| Compound | Method | Remark | log10 rate constant (cm3 molecule-1 s-1, 100 °C, high-P limit) | log10 rate constant (cm3 molecule-1 s-1, 200 °C, high-P limit) | log10 rate constant (cm3 molecule-1 s-1, 300 °C, high-P limit) | log10 rate constant (cm3 molecule-1 s-1, 400 °C, high-P limit) |
|---|---|---|---|---|---|---|
| homogeneous gas-phase protolytic reaction between Hf(CH₃O)₃F and CH₃OH producing Hf(CH₃O)₄ and HF | transition-state theory with Eckart tunneling on r2SCAN-D4//ωB97X-D3(BJ) | the same calculation in ωB97M-V missed its lab check on rates; in ωB97M-V at 300 °C it's limited by the products' separation, so only an upper bound | -17.8 | -16.3 | -15.4 | -14.8 |